Calculated properties

r²SCAN gives Σ3 (112)[1-10] symmetric tilt grain boundary of CsCl-structured NiAl with substitutional Ag on Al sites (4.98 solute atoms per nm²) (remark: the solute changed the boundary's structure) a nearest-neighbour Ag–Ni spacing (minimum) of 2.46 Å, a nearest-neighbour Ag–Al spacing (minimum) of 2.53 Å, a Bader partial charge on the Ag solute of -0.69 e and a grain boundary expansion relative to the clean boundary, measured along the boundary normal of 0.09 Å.